DFT results

When the reaction Ni(CH2CHCH2)* → Ni(CH2CCH2)* + H* on Ni-terminated δ-Ni2Si(100) (axes b < a < c) precovered with 8.6 SiCl per nm² (1.05 nm² cell) is calculated with rev-vdW-DF2 (remark: this method missed its lab check on clean surfaces' barriers; the layer rearranges into a lower form than its reference; the layer has a lower arrangement that the search missed; counts from the reactant's rearranged layer; the top may be too high, as its layer is in a higher form than the reactant's; a lower path may have been missed; no saddle, and the path may rise further), the energy of the proposed path's top above the adsorbed reactant is 2.93 eV. When the reaction Al(C2H5)3* → Al(C2H5)2* + C2H5* on Al/Cu-terminated θ-CuAl2(101) is calculated with optB88-vdW//rev-vdW-DF2 (remark: the same calculation in rev-vdW-DF2 missed its lab check; it probably has a faster way to split; no saddle, as the path falls straight to the products), the energy of the proposed path's top above the adsorbed reactant is 0.08 eV and the energy of the proposed path's top relative to the gas-phase reactant is -1.15 eV. When the reaction AlCl3* → AlCl2* + Cl* on Al-terminated γ-TiAl(110) precovered with 8.8 CH3 per nm² (supercell area of 1.37 nm²) is calculated with rev-vdW-DF2 (remark: this method missed its lab check on clean surfaces' barriers; the surface itself rearranges; the layer rearranges into a lower form than its reference; the layer has a lower arrangement that the search missed; counts from the reactant's rearranged layer; the search may have missed a lower arrangement of the layer; may include a further rebuilding of the surface; the layer is metastable; no saddle, and the path may rise further), the energy of the proposed path's top above the adsorbed reactant is 0.13 eV. When the reaction Mo(CH2CHCH2)Cp(CO)2* → Mo(CH2CHCH2)Cp(CO)* + CO* on Mo(110) precovered with 11.4 H per nm² (supercell area of 1.75 nm²) is calculated with RPBE//rev-vdW-DF2 (remark: an adsorbed state may be short-lived; the barrier may be far too high, as the top wasn't joined to the reactant; no saddle, as the path falls straight to the products), the energy of the proposed path's top above the adsorbed reactant is 0.57 eV.